With r2SCAN, we obtain for Mn₇FeB₈ (Cm) (remark: doubtful: it includes the strain energy of another functional's geometry) an energy relative to the composition-weighted average of MnB and FeB in their Pnma forms of -12.13 meV per atom.